First-principles data

compound & space group & method & mean nearest-neighbor distance dNN(Mg) [Å] & mean nearest-neighbor distance dNN(Zn) [Å] \\
\hline
MgZnCd3STe4 & Cc & r2SCAN & 2.449 & 2.359 \\